Simulation summary

Q: What does harmonic transition-state theory on r2SCAN+rVV10//rev-vdW-DF2 give for the transfer of one oxygen atom from N2O* to the surface, leaving N2*, on Ir(111) initially covered with 1.9 Cp rings/nm² (cell cross-section 1.61 nm^2) (remark: the same calculation in rev-vdW-DF2 missed its lab check on clean surfaces' barriers; the layer rearranges into a lower form than its reference; the layer has a lower arrangement that the search missed; counts from the reactant's rearranged layer; the top may be too high, as its layer is in a higher form than the reactant's)?
A: The log10 of the forward rate constant in s⁻¹ (200 °C) is 11.6, the log10 of the forward rate constant in s⁻¹ (300 °C) is 11.9 and the log10 of the forward rate constant in s⁻¹ (400 °C) is 12.1.

Task: estimate the harmonic transition-state theory on r2SCAN+rVV10//rev-vdW-DF2 result for the elementary step AlBrCl2* → AlCl2* + Br* on D0₂₃-type ZrAl3(110) with Al termination (remark: the same calculation in rev-vdW-DF2 missed its lab check on barriers).
Answer: log10 of the forward rate constant in s⁻¹ (200 °C) 11.8, log10 of the forward rate constant in s⁻¹ (300 °C) 12.0, log10 of the forward rate constant in s⁻¹ (400 °C) 12.1, log10 of the backward rate constant in s⁻¹ (300 °C, per site at unit coverages) 11.0 and log10 of the reaction probability per collision from the gas (300 °C) 0.0

Task: estimate the harmonic transition-state theory on rev-vdW-DF2 result for the reaction Ti(N(CH3)2)3(Cp)* → Ti(CH3NCH2)(N(CH3)2)2(Cp)* + H* on Si/Ti-terminated C54-TiSi2(131) (axes a < b < c) (remark: this method missed its lab check on barriers; an adsorbate's ring lies on the surface, and has nearly left its metal; the barrier may be too low, as DFT didn't follow the whole path).
Answer: log10 of the forward rate constant in s⁻¹ (200 °C) 3.6, log10 of the forward rate constant in s⁻¹ (300 °C) 5.1 and log10 of the forward rate constant in s⁻¹ (400 °C) 6.2

Q: What does harmonic transition-state theory on RPBE//rev-vdW-DF2 give for the surface reaction HCO* → CH* + O* over ZrSi2(021), Si-terminated, axes c < a < b (remark: no saddle was found on the path)?
A: The log10 of the forward rate constant in s⁻¹ (200 °C) is 5.7, the log10 of the forward rate constant in s⁻¹ (300 °C) is 7.0, the log10 of the forward rate constant in s⁻¹ (400 °C) is 8.0 and the log10 of the backward rate constant in s⁻¹ (300 °C, per site at unit coverages) is -8.7.

Q: What does harmonic transition-state theory on optB88-vdW//rev-vdW-DF2 give for Al(CH3)2Cl(ad) → Al(CH3)2(ad) + Cl(ad) on Al/Ni-terminated NiAl(110) precovered with PF3 at 3.2 × 10¹⁴ cm⁻² (cell cross-section 0.94 nm^2) (remark: the same calculation in rev-vdW-DF2 missed its lab check on clean surfaces' barriers; it may split as it lands; no saddle was found on the path; may be too fast, as any rise to the separated fragments isn't counted)?
A: The log10 of the forward rate constant in s⁻¹ (200 °C) is 11.2, the log10 of the forward rate constant in s⁻¹ (300 °C) is 11.6 and the log10 of the forward rate constant in s⁻¹ (400 °C) is 11.9.

Task: estimate the harmonic transition-state theory on r2SCAN+rVV10//rev-vdW-DF2 result for *COH → *CO + *H over Pt(111) (remark: the same calculation in rev-vdW-DF2 missed its lab check on barriers).
Answer: log10 of the forward rate constant in s⁻¹ (200 °C) 3.6, log10 of the forward rate constant in s⁻¹ (300 °C) 5.3, log10 of the forward rate constant in s⁻¹ (400 °C) 6.4 and log10 of the backward rate constant in s⁻¹ (300 °C, per site at unit coverages) -0.7

Q: What does harmonic transition-state theory on r2SCAN+rVV10//rev-vdW-DF2 give for the elementary step AlCl4* → AlCl3* + Cl* on the Al/Cu-terminated θ-CuAl2(101) surface (remark: the same calculation in rev-vdW-DF2 missed its lab check on barriers)?
A: The log10 of the forward rate constant in s⁻¹ (200 °C) is 11.4, the log10 of the forward rate constant in s⁻¹ (300 °C) is 11.6, the log10 of the forward rate constant in s⁻¹ (400 °C) is 11.7 and the log10 of the backward rate constant in s⁻¹ (300 °C, per site at unit coverages) is 4.6.

Task: estimate the harmonic transition-state theory on RPBE//rev-vdW-DF2 result for the reaction dmap* + CH3CH2OH* → Hdmap* + CH3CH2O* on Cu(111) (Hdmap: 1-dimethylamino-2-propanol, dmap: 1-dimethylamino-2-propoxide).
Answer: log10 of the forward rate constant in s⁻¹ (200 °C, per site at unit coverages) 10.4, log10 of the forward rate constant in s⁻¹ (300 °C, per site at unit coverages) 10.6, log10 of the forward rate constant in s⁻¹ (400 °C, per site at unit coverages) 10.7 and log10 of the backward rate constant in s⁻¹ (300 °C, per site at unit coverages) 10.9

Task: estimate the harmonic transition-state theory on optB88-vdW//rev-vdW-DF2 result for the reaction Ni(tmeda)Cl* + Al(CH3)2Cl2* → Ni(tmeda)(CH3)Cl* + Al(CH3)Cl2* on Al-terminated Ni2Al3(10-11) (tmeda: tetramethylethylenediamine) (remark: the same calculation in rev-vdW-DF2 missed its lab check on barriers; the barrier may be far too high, as the path may not begin at the reactant's lowest pose; further bonds break past the saddle).
Answer: log10 of the forward rate constant in s⁻¹ (200 °C, per site at unit coverages) -5.8, log10 of the forward rate constant in s⁻¹ (300 °C, per site at unit coverages) -2.7 and log10 of the forward rate constant in s⁻¹ (400 °C, per site at unit coverages) -0.5

Task: estimate the harmonic transition-state theory on rev-vdW-DF2 result for the reaction IrF6* → IrF5* + F* on Si-terminated IrSi(011) (axes b < a < c) precovered with 3.8 N(CH3)2 per nm² (cell cross-section 1.57 nm^2) (remark: this method missed its lab check on clean surfaces' barriers; the layer rearranges into a higher form than its reference, and a lower one may exist; may be too fast, as any rise to the separated fragments isn't counted).
Answer: log10 of the forward rate constant in s⁻¹ (200 °C) 7.6, log10 of the forward rate constant in s⁻¹ (300 °C) 8.5 and log10 of the forward rate constant in s⁻¹ (400 °C) 9.0

Q: What does harmonic transition-state theory on rev-vdW-DF2 give for the reaction NH3* + F* → NH2* + HF* on Al/Ru-terminated RuAl(110) (remark: this method missed its lab check on barriers)?
A: The log10 of the forward rate constant in s⁻¹ (200 °C, per site at unit coverages) is -0.9, the log10 of the forward rate constant in s⁻¹ (300 °C, per site at unit coverages) is 1.3, the log10 of the forward rate constant in s⁻¹ (400 °C, per site at unit coverages) is 2.8 and the log10 of the backward rate constant in s⁻¹ (300 °C, per site at unit coverages) is 9.8.

Q: What does harmonic transition-state theory on optB88-vdW//rev-vdW-DF2 give for SiH3CH3* → SiH2CH3* + H* on Co/Si-terminated CoSi(100) with 1.9 (Cp) per nm² already adsorbed (cell cross-section 1.56 nm^2) (remark: the same calculation in rev-vdW-DF2 missed its lab check on clean surfaces' barriers; it may split as it lands)?
A: The log10 of the forward rate constant in s⁻¹ (200 °C) is 11.3, the log10 of the forward rate constant in s⁻¹ (300 °C) is 11.6 and the log10 of the forward rate constant in s⁻¹ (400 °C) is 11.8.

Q: What does harmonic transition-state theory on r2SCAN+rVV10//rev-vdW-DF2 give for the surface reaction cyclo[CH(SiI)CHCHCHCH]* → cyclo[CH(Si)CHCHCHCH]* + I* over the Si-terminated (110) plane of Mo5Si3 (remark: the same calculation in rev-vdW-DF2 missed its lab check on barriers; a bond is so stretched that an adsorbate may be little more than its pieces; the barrier may be far too high, as the path may not begin at the reactant's lowest pose)?
A: The log10 of the forward rate constant in s⁻¹ (200 °C) is 4.5, the log10 of the forward rate constant in s⁻¹ (300 °C) is 6.0 and the log10 of the forward rate constant in s⁻¹ (400 °C) is 7.0.

Q: What does harmonic transition-state theory on optB88-vdW//rev-vdW-DF2 give for the reaction Ru(cymene)(chd)* + O* → Ru(cyclo[C(CH(CH2)(CH3))CHCHC(CH3)CHCH])(chd)* + OH* on Ru(10-15) precovered with 5.9 O per nm² (1.69 nm² cell, chd: 1,3-cyclohexadiene, cymene: p-cymene) (remark: the same calculation in rev-vdW-DF2 missed its lab check on clean surfaces' barriers; the layer rearranges into a higher form than its reference, and a lower one may exist; an adsorbate's ring lies on the surface, and has nearly left its metal; an adsorbed state may be short-lived; it may split as it lands; the barrier may be far too high, as the path may not begin at the reactant's lowest pose; the search may have missed a lower arrangement of the layer; may be too fast, as any rise to the separated fragments isn't counted)?
A: The log10 of the forward rate constant in s⁻¹ (200 °C, per site at unit coverages) is -4.8, the log10 of the forward rate constant in s⁻¹ (300 °C, per site at unit coverages) is -1.8 and the log10 of the forward rate constant in s⁻¹ (400 °C, per site at unit coverages) is 0.4.

Task: estimate the harmonic transition-state theory on optB88-vdW//rev-vdW-DF2 result for the reaction Mo(N(CH3)2)3(NH3)* → Mo(N(CH3)2)3(NH2)* + H* on Mo/N-terminated β-Mo2N(001) (remark: the same calculation in rev-vdW-DF2 missed its lab check on barriers; the barrier may be too low, as DFT didn't follow the whole path).
Answer: log10 of the forward rate constant in s⁻¹ (200 °C) 1.5, log10 of the forward rate constant in s⁻¹ (300 °C) 3.3, log10 of the forward rate constant in s⁻¹ (400 °C) 4.6 and log10 of the backward rate constant in s⁻¹ (300 °C, per site at unit coverages) -6.2

Q: What does harmonic transition-state theory on RPBE//rev-vdW-DF2 give for SiI2N(C(CH3)(NCH3))(CH3)(ads) → SiIN(C(CH3)(NCH3))(CH3)(ads) + I(ads) on NiSi(010) with Ni/Si termination (axes b < a < c)?
A: The log10 of the forward rate constant in s⁻¹ (200 °C) is 12.0, the log10 of the forward rate constant in s⁻¹ (300 °C) is 12.1, the log10 of the forward rate constant in s⁻¹ (400 °C) is 12.1 and the log10 of the backward rate constant in s⁻¹ (300 °C, per site at unit coverages) is 5.3.